{"formula": "bare W(110) surface relative to amorphous SiO₂ with 4.1 OH nm⁻²", "case": "initial uptake of methoxo(methyl)bis(methylcyclopentadienyl)hafnium after the inhibitor acetylacetone (enol) (100 Pa; a full layer wherever it stays), precursor at 10 Pa", "xc": "transition-state theory on rev-vdW-DF2//r²SCAN+rVV10 (no better than guessing on published processes)", "remark": "this method missed its lab check on sticking probabilities; first steps on ideal surfaces, not a film's selectivity; one patch of a glass that a learned potential made; the reference surface relaxed to a lower form; the slab has a lower form; this approach missed its lab check on selectivity; uptake on W(110) may be too high", "log10 of the uptake selectivity for W(110) over SiO₂ (ratio of rates) at 150 °C": -20.0, "log10 of the uptake selectivity for W(110) over SiO₂ (ratio of rates) at 250 °C": -16.9, "log10 of the uptake selectivity for W(110) over SiO₂ (ratio of rates) at 350 °C": -14.3}
{"formula": "fragmentation of a free PH molecule into P⁺ + H⁻ by inelastic electron scattering", "xc": "PBE0-D3(BJ)//ωB97X-D3(BJ)", "remark": "not checked against measurements", "thermochemical threshold at 0 K [eV]": 12.99}
{"formula": "amorphous oxide with a metal composition of In:Ga:Zn = 1:1:2", "case": "O atom (bonded to 2 Ga and 1 Zn; 3.17 Å from the defect) at an O vacancy holding one H (charge -1; as H on metal; the missing O was bonded to 1 In and 2 Zn; nearest metals Zn at 1.9 Å, Zn at 2.3 Å, Zn at 2.9 Å, In at 2.9 Å and Zn at 3.3 Å)", "xc": "HSE06 on r²SCAN geometries", "remark": "such values missed their lab check; a learned potential made the glass; it may ionize in a larger cell; metals trap two of the electrons, and in HSE06 such forms are almost never as stable as charge +1; includes a lasting rearrangement of the glass", "¹⁷O C_Q [MHz]": 4.49}
{"formula": "β-Si₃N₄", "case": "C_N-B_Si, charge -1, spin 1/2, on the N site with 3 Si at a mean 1.73 Å, about Cs symmetry, nucleus: Si with 3 N at 1.74 to 1.76 Å and 1 C at 1.82 Å, 1.82 Å from the atom with the most spin, mean of 2 alike", "xc": "HSE06 hybrid DFT", "spin density integrated over the atom's Voronoi cell [electrons]": 0.027, "net s-electron spin within the atom's projector augmented-wave sphere [electrons]": -0.004, "integrated p spin density inside the atomic PAW sphere [electrons]": -0.002, "N_d↑ − N_d↓ in the atom's PAW sphere [electrons]": 0.013}
{"formula": "H_i defect in amorphous In-Ga oxide, cation ratio In:Ga = 1:1", "case": "180-atom sample no. 3", "xc": "r²SCAN + transition-state theory", "remark": "a learned potential made the glass; not checked against measurements", "ratio of proton to deuteron diffusion coefficients at 100 °C": 2.8, "ratio of proton to deuteron diffusion coefficients at 200 °C": 2.1, "ratio of proton to deuteron diffusion coefficients at 300 °C": 1.9, "ratio of proton to deuteron diffusion coefficients at 400 °C": 1.7}
{"formula": "SrZnSb₂", "sg": "Pnma", "case": "r2SCAN structure, axes b < c < a", "xc": "r²SCAN + spin-orbit coupling + Boltzmann transport with a constant mean free path", "remark": "the same calculation in r2SCAN missed its lab check; without dispersion, so weakly bound layers or chains may lie too far apart; its Fermi surface is small, so slight doping could change this greatly", "initial slope dρ_H/dB of the ordinary Hall resistivity for B ∥ a at 295 K (negative if electron-like) [×10⁻¹⁰ m³/C]": 209, "low-field Hall coefficient R_0 for H ∥ b at T = 295 K [×10⁻¹⁰ m³/C]": 350, "low-field ordinary Hall coeff. (295 K, B ∥ c, n-type negative) [×10⁻¹⁰ m³/C]": 167, "low-field ordinary Hall constant at 295 K, averaged over field directions (positive if hole-like) [×10⁻¹⁰ m³/C]": 242}
{"formula": "α-cristobalite SiO₂(101) with 4.9 Q³ silanols/nm²", "case": "N atom (in C6H17N2OZr; bonded to 2 C and Zr; one of 2 alike) of the adsorbed product of the step O-Zr(NEtMe)3* + H2O → O-Zr(NEtMe)2(OH)* + HNEtMe (earlier: Zr(NEtMe)4 binds at O-H and loses NEtMe as HNEtMe), coverage 0.61 per nm²", "xc": "r²SCAN ΔSCF on r²SCAN+rVV10 geometries", "remark": "not checked against measurements; the product may have lower forms", "N 1s core-level shift with respect to N bound to 2 C and Zr in gaseous Zr(NEtMe)4 [eV]": 0.08, "initial-state part of the N 1s shift (relative to N bonded to 2 C and Zr in gaseous Zr(NEtMe)4) [eV]": 0.50, "final-state (screening) part of the N 1s shift (relative to N bonded to 2 C and Zr in gaseous Zr(NEtMe)4) [eV]": -0.42}
{"formula": "Al(CH₃)₃Cl* → Al(CH₃)₃* + Cl* on Al/Sc-terminated Al₃Sc(111)", "xc": "optB88-vdW//rev-vdW-DF2", "remark": "the same calculation in rev-vdW-DF2 missed its lab check; an adsorbate has partly split; the path may rise further; only an estimate, as no saddle converged", "reaction barrier measured from the adsorbed reactant [eV]": 0.11}
{"formula": "O_i defect in amorphous In-Ga oxide, cation ratio In:Ga = 2:1", "case": "at a site where it rests at charge 0 as a peroxide ion, with O bonded to In at 2.26 Å, In at 2.35 Å, and O bonded to Ga at 1.93 Å, In at 2.21 Å, In at 2.40 Å", "xc": "HISS", "remark": "a learned potential made the glass; not checked against measurements, and a related check on crystals missed; a single hole may be bound too weakly; one site in one model; includes a lasting rearrangement of the glass", "(−1/−2) defect level below the bottom of the conduction band [eV]": 1.91, "(−1/−2) defect level above the top of the valence band [eV]": 1.60}
{"formula": "V_O at the 180° domain wall parallel to (010) in the polar orthorhombic Pca2₁ phase of HfO₂", "case": "with the tetragonal pattern reversed and the polar layers in register, which is locally Pbca, charge +2, defect at (0.25, 0.75, 0.25) of the non-polar parent's cell, 3-fold O site, one defect per 53 Å² of wall, wall moving with oxygen crossing the cation plane", "xc": "HSE06 on r²SCAN+rVV10 geometries", "remark": "not checked against measurements", "intrinsic domain-wall motion barrier (no defect) for the same wall area [eV]": 0.930}
{"formula": "w-ZnO", "case": "(0001) film at -1% biaxial strain, single domain", "xc": "DFT (PBEsol)", "remark": "not checked against measurements", "piezoelectric tensor element e33 [C/m²]": 1.13, "piezoelectric tensor element e31 [C/m²]": -0.73, "piezoelectric tensor element e15 [C/m²]": -0.54, "e31,f piezoelectric coefficient of a substrate-clamped film [C/m²]": -1.28}
{"formula": "YF₃ (010) surface", "case": "reaction YCl3* → Y vacancy + YCl3(g) at a top Y atom (originally bonded to 8 F), 1.66 nm² cell", "xc": "rev-vdW-DF2//r²SCAN+rVV10", "remark": "not checked against measurements", "ΔE_des of the etch product [eV]": 5.39}
{"formula": "Si", "case": "Nᵢ-Ge_Si, charge 0, spin 1/2, about Cs symmetry", "xc": "DD-PBE0 on HSE06 geometries", "net unpaired spin on all germanium atoms combined [electrons]": 0.00, "net unpaired spin on all nitrogen atoms combined [electrons]": 0.02, "net unpaired spin on all silicon atoms combined [electrons]": 0.98}
{"formula": "gas-phase DI channel e⁻ + AuF₃ → 2e⁻ + AuF₂⁺ + F", "xc": "PBE0-D3(BJ)//ωB97X-D3(BJ)", "remark": "not checked against measurements", "thermochemical threshold at 0 K [eV]": 13.60}
{"formula": "P–Tc pair (neutral atoms, isolated)", "case": "lowest electronic state found, head-on collision, by centre-of-mass energy", "xc": "scalar-relativistic CCSD(T)", "remark": "not checked against measurements", "minimum internuclear distance at a collision energy of 1000 eV [Å]": 0.532, "minimum internuclear distance at a collision energy of 3000 eV [Å]": 0.3615}
{"formula": "short-circuited SrVO₃(001)/ZrO₂(001)/SrVO₃(001) capacitor with a polar Pca2_1 film and VO₂-terminated electrodes", "case": "8 cation planes thick, cubic perovskite SrVO3 strained to fit the film, abrupt single-domain model, polarization counted from cubic fluorite", "xc": "r²SCAN+rVV10", "remark": "not checked against measurements; the electrode is strained by up to 6.3%; an electrode reconstructed; sensitive to spin", "through-thickness electric field in the film (positive along P, negative against it) [MV/cm]": 6.1}
{"formula": "amorphous HfF4", "case": "reaction Hf(CH3)2* + F* + Al(CH3)3(g) → Hf(CH3)3* + AlF(CH3)2(g) at a top Hf atom (originally bonded to 6 F), 1.39 nm² cell", "xc": "r²SCAN+rVV10", "remark": "not checked against measurements; one site of one small amorphous model", "reaction energy of the ligand's uptake [eV]": 0.72}
{"formula": "bare W(110) slab", "case": "reaction Hf(NMe2)4 → C8H23HfN4* + H* (by C-H scission; Hf(NMe2)4 = tetrakis(dimethylamido)hafnium) at a full inhibitor layer of aniline (bound by aniline → C6H6N* + ½ H2; 2.0 per nm²), 1.48 nm² cell, gas at 10 Pa", "xc": "transition-state theory on rev-vdW-DF2//r²SCAN+rVV10", "remark": "not checked against measurements; its electronic state is in doubt; with estimated vibrations", "activation energy of the reaction from the adsorbed state, from the local Arrhenius slope at 250 °C [eV]": 0.37, "log10 of the first-order rate constant for reaction of the adsorbed species, in s⁻¹, at 250 °C": 4.9}
{"formula": "amorphous InGaZnO4 (cooled at 270 K/ps)", "case": "O atom (bonded to 3 In and 1 Zn; 3.62 Å from the defect) at interstitial H (charge -1; as H on metal; nearest metals Ga at 1.8 Å, Zn at 1.8 Å, Zn at 2.0 Å, Ga at 2.7 Å and In at 3.5 Å)", "xc": "LAK on r²SCAN geometries", "remark": "such values missed their lab check; a learned potential made the glass; usually not the lowest form at this charge", "¹⁷O C_Q [MHz]": 1.83}
{"formula": "a 4-layer stack of H-MoTe2 in AbA CaC AcA CbC stacking", "case": "sites lettered from the bottom, anions in capitals", "xc": "optB86b-vdW", "remark": "not checked against measurements", "atom-averaged electrostatic potential of layer 2 minus that of layer 1 (counting from the bottom) [mV]": 61.9, "atom-averaged electrostatic potential of layer 3 minus that of layer 2 (counting from the bottom) [mV]": 0.0, "atom-averaged electrostatic potential of layer 4 minus that of layer 3 (counting from the bottom) [mV]": -61.9}
{"formula": "gas-phase reaction Ta(OEt)5 → Ta(OH)(OEt)4 + C2H4", "xc": "ωB97M(2)//PBE0-D3(BJ)", "remark": "not checked against measurements", "Δ‡H at 298 K (one step) [kJ mol⁻¹]": 255.2}
{"formula": "a single Cu adatom on Mo(110) with Ag in a quarter of its top layer", "xc": "r²SCAN+rVV10", "remark": "the added element's arrangement is assumed", "d_TS(ad–Mo), shortest, lowest-barrier hop [Å]": 2.39, "height above the topmost atom of the clean surface at the saddle point of the lowest-barrier hop [Å]": 1.66, "Bader charge at the transition state for the most favourable hop [e]": -0.09, "magnitude of the Hirshfeld atomic spin population N↑ − N↓ of the adatom at the easiest hop's saddle point [Bohr magnetons]": 0.00}
{"formula": "O vacancy capturing one H in amorphous Ga-Zn-O (Ga:Zn = 1:2)", "case": "mean over sites, Fermi level at the conduction band minimum, against ½O2 and ½H2", "xc": "DD-PBE0", "remark": "a learned potential made the glass; not checked against measurements; some of its traps are shallow in r2SCAN, and may ionise in a larger cell", "defect formation energy, q = -1 [eV]": 3.86}
{"formula": "P42/nmc tetragonal HfO₂, Be on 9.38% of cation sites, compensating O vacancies on 4.69% of O sites", "case": "stress-free, one quasi-random Hf29Be3O61 cell", "xc": "r²SCAN+rVV10", "remark": "not checked against measurements; the tetragonal cell is distorted, and is tetragonal only on average", "pseudocubic lattice parameter, shortest axis [Å]": 5.044, "intermediate pseudocubic lattice constant [Å]": 5.055, "maximum pseudocubic lattice parameter [Å]": 5.164}
{"formula": "Mo–Ta pair (neutral atoms, isolated)", "case": "lowest electronic state found, classical scattering by the repulsive part of the potential, by centre-of-mass energy", "xc": "scalar-relativistic ωB97M-V", "remark": "not checked against measurements", "transport cross section at 100 eV [Å²]": 4.62, "transport cross section at 300 eV [Å²]": 3.16, "transport cross section at 1000 eV [Å²]": 1.88, "transport cross section at 3000 eV [Å²]": 1.06}
{"formula": "OCHCHCO_ads on cobalt (0001)", "xc": "detailed balance with unit sticking on optB88-vdW//rev-vdW-DF2", "remark": "the same calculation in rev-vdW-DF2 missed its lab check on binding energies", "log₁₀ of the desorption rate coefficient in s⁻¹ at 200 °C": -1.9, "log₁₀ of the desorption rate coefficient in s⁻¹ at 300 °C": 1.7, "log₁₀ of the desorption rate coefficient in s⁻¹ at 400 °C": 4.2}
{"formula": "TiAl3", "sg": "I4/mmm", "case": "Ta migration by the vacancy mechanism, on Al's site, paired with a vacancy of Al", "xc": "r2SCAN meta-GGA", "remark": "not checked against measurements; a lower, disordered structure isn't counted; an upper bound; activation energies built on it missed their lab check", "migration barrier within the (001) plane [eV]": 1.56, "E_m (3D), upper bound [eV]": 2.04, "peak energy of the highest impurity–vacancy exchange step, measured from the most strongly bound impurity–vacancy pair [eV]": 1.06}
{"formula": "gas-phase reaction WF6(NH2Me) → WF6 + MeNH2", "xc": "PBE0-D3(BJ)", "W-N internuclear distance to the outgoing ligand in the undissociated reactant [Å]": 2.284, "total bond order to the leaving ligand (Wiberg-Mayer analysis)": 0.45, "k_rel (relaxed force constant) of the bond undergoing dissociation [N/m]": 124, "QTAIM charge of the leaving ligand in the reactant [e]": 0.24, "non-ZPE-corrected dissociation energy to fragments in their unrelaxed geometries [kJ mol⁻¹]": 179}
{"formula": "gaseous ReO3Me", "case": "name: methyltrioxorhenium", "xc": "ωB97M-V without VV10//ωB97X-D3(BJ)", "permanent dipole moment [D]": 3.07}
{"formula": "an isolated pair of neutral Fe and Co atoms", "case": "lowest electronic state found, relative to the separate atoms", "xc": "scalar-relativistic CCSD(T)", "remark": "not checked against measurements", "interaction energy at a separation of 0.6 Å [eV]": 575.3, "interaction energy at a separation of 0.7 Å [eV]": 313.8, "interaction energy at a separation of 0.9 Å [eV]": 104.5, "interaction energy at a separation of 1 Å [eV]": 60.21, "interaction energy at a separation of 1.1 Å [eV]": 34.61, "interaction energy at a separation of 1.2 Å [eV]": 20.11}
{"formula": "hydroxylated β-Ga₂O₃(010) with 5.8 terminal and 5.8 bridging OH/nm²", "case": "reaction O-H* + GaMe3 → O-GaMe2* + CH4 (first ligand exchange), 1.37 nm² cell", "xc": "rev-vdW-DF2//r²SCAN+rVV10", "remark": "not checked against measurements", "E_ads before reaction (negative = bound) [eV]": -0.87, "E(separated products) − E(separated reactants) [eV]": -1.78, "reaction energy from separated reactants to adsorbed products, before desorption [eV]": -1.94, "desorption energy of the gaseous product [eV]": 0.16}
{"formula": "gas-phase reaction CH3OH → CH2OH + H", "xc": "optB88-vdW//PBE0-D3(BJ)", "remark": "not checked against measurements", "ΔH_298K of reaction [kJ mol⁻¹]": 390.5}